Calculated properties

At the PET-OMAD-S (machine-learned potential) level, BaClBr [P4/nmm] shows a volume of 34.2 Å³/atom. According to DFT (PBEsol), PdKRb<sub>2</sub>F<sub>6</sub> [I4/m] has a volume of 17.8 Å³/atom.